We ran PBE on NaSnP (P63mc) and found that its density is 3.56 g/cm³, its energy above competing phases is 26 meV/atom and its cohesive energy is 2.87 eV/atom.
We ran r2SCAN on PtNa2H6 (I4/mmm) and found that its magnetic moment is 0.00 μB per atom.
We ran PBE on SrBi2Te4 (R-3m) and found that its volume is 37.4 Å³ per atom.
We ran PBE on CuOs5Ta2B2 (P4/mbm) and found that its density is 17.78 g/cm³, its energy above competing phases is 96 meV/atom, its cohesive energy is 7.67 eV/atom and its states at Fermi level is 0.69 per eV per atom.
We ran HSE06 on YbCs2Cl4 (I4/mmm) and found that its calculated band gap is 2.77 eV.
We ran HSE06 on TaAu2CsSe4 (P2) and found that its calculated least direct gap is 2.43 eV.
When EuI2 (Pnma) is calculated with r2SCAN+rVV10, the largest atomic moment is 6.95 μB, the magnetisation is 0.74 T and the lead of parallel spins over the best other order is 2 meV per magnetic atom.
We ran r2SCAN+rVV10 on Mg5BaSb4 (Pmmn) and found that its formation energy is -0.69 eV per atom.
When MoU2B6 (Pbam) is calculated with r2SCAN, the largest atomic moment is 1.53 μB, the magnetisation is 0.00 T, the size of the spin polarisation at Fermi level is 0.0 % and the lead of parallel spins over the best other order is -55 meV per magnetic atom.
We ran r2SCAN+rVV10 on LaAgI (P-3m1) and found that its magnetic moment is 0.00 μB per atom.
When TaSeS (P63mc) is calculated with rev-vdW-DF2, the magnetic moment is 0.00 μB per atom.
When SnAg2Mg (Fm-3m) is calculated with PBE, the density is 7.37 g/cm³, the energy above competing phases is 59 meV/atom, the cohesive energy is 2.52 eV/atom and the states at Fermi level is 0.36 per eV per atom.
When lutetium iodide (R-3) is calculated with HSE06+D3, the calculated band gap is 3.66 eV. Measurements on it find a band gap of 4.2 eV.
When GaNaB2O5 (Cc) is calculated with r2SCAN, the calculated least direct gap is 5.00 eV.
When BiSrO3 (R-3) is calculated with HSE06, the formation energy is -1.77 eV per atom.
We ran r2SCAN on ZnCaH4 (Cmcm) and found that its magnetic moment is 0.00 μB per atom.